Within revPBE+D3(BJ), ordered Ga<sub>0.5</sub>Al<sub>1.5</sub>O<sub>3</sub> (R-3) (R-3 ordered phase, 50% dissimilar pairs) (remark: doubtful: it includes the strain energy of another functional's geometry) is found to have an energy relative to the R3 ordering of 4.635 meV atom⁻¹.